With HSE06 on r²SCAN geometries, we obtain for the recoil ejection of SiF from the surface of Si(100)-(2×1), with one OH and one H on each dimer, and every OH on the same side of the row, then modified (OH replaced by F: 3.4 per nm²) (kick along the outward normal to the group SiF as a whole, which has 3 Si-Si bonds to the surface and whose Si lies 1.51 Å below the highest atom, 1.18 nm² cell at 0 K) (remark: the same calculation in r2SCAN missed its lab check on differences between elements' cohesive energies) a neutral SiF removal energy at frozen geometry of 6.46 eV.
Calculations on the recoil ejection of AlF2 from the surface of reconstructed a-Al2O3 surface with OH, further modified with 5.4 HF per nm² (kick along the outward normal to the group AlF2 as a whole, which has 2 Al-O and 1 Al-F bonds to the surface and whose Al lies 1.29 Å below the highest atom, 1.11 nm² cell at 0 K) with DFT-r2SCAN (remark: not checked against measurements; a learned potential made the glass) yield a neutral AlF2 removal energy at frozen geometry of 9.59 eV.
Calculations on the recoil ejection of HCl from the surface of initially bare amorphous HfO2, then modified (added HCl: 10.0 per nm²) (kick along the outward normal to the group HCl as a whole, which has no covalent bonds to the surface and whose Cl lies 1.31 Å below the highest atom, 1.19 nm² cell at 0 K) with DFT-r2SCAN (remark: not checked against measurements; a learned potential made the glass) yield a neutral HCl removal energy at frozen geometry of 0.39 eV.
With RPBE on r²SCAN geometries, we obtain for the recoil ejection of N from the surface of initially bare TiN(100), then modified (added O: 8.4 per nm²) (kick along the outward normal to the N atom, which has 3 N-Ti bonds to the surface and lies 2.26 Å below the highest atom, 0.71 nm² cell at 0 K) (remark: not checked against measurements) an energy to remove a neutral N atom to infinity without relaxation of 6.97 eV.
With HSE06 on r²SCAN geometries, we obtain for the recoil ejection of H from the surface of β-Si3N4(0001) with 6.0 F and 6.0 NH per nm² (kick 25° from the outward normal at a random open azimuth to the H atom, which has 1 H-N bond to the surface and lies 0.45 Å below the highest atom, 1.50 nm² cell at 0 K) (remark: not checked against measurements) an energy to remove a neutral H atom to infinity without relaxation of 5.13 eV.
With HSE06 on r²SCAN geometries, we obtain for the recoil ejection of Mo from the surface of monolayer of MoS2, then modified (S replaced by O: 0.7 per nm²) (kick along the outward normal to the Mo atom, which has 5 Mo-S and 1 Mo-O bonds to the surface and lies 1.63 Å below the highest atom, 1.40 nm² cell at 0 K) (remark: not checked against measurements) an energy to remove a neutral Mo atom to infinity without relaxation of 13.95 eV.
With r²SCAN+rVV10 on r²SCAN geometries, we obtain for the recoil ejection of CuO from the surface of (111) surface of copper, initially bare, with 9.1 oxygen atoms added per square nanometer (kick along the outward normal to the group CuO as a whole with ligands that it shared with its neighbours, which has 6 Cu-Cu, 1 Cu-O and 2 O-Cu bonds to the surface and whose Cu lies 0.75 Å below the highest atom, 0.66 nm² cell at 0 K) (remark: the same calculation in r2SCAN missed its lab check on differences between elements' cohesive energies) a neutral CuO removal energy at frozen geometry of 8.00 eV.
With DFT-r2SCAN, we obtain for the recoil ejection of F from the surface of initially bare Ge(100), with buckled dimers (p(2×2)), then modified (added F: 7.8 per nm²) (kick along the outward normal to the F atom, which has 1 F-Ge bond to the surface and is outermost, 1.28 nm² cell at 0 K) (remark: this method missed its lab check on differences between elements' cohesive energies) an energy to remove a neutral F atom to infinity without relaxation of 4.97 eV.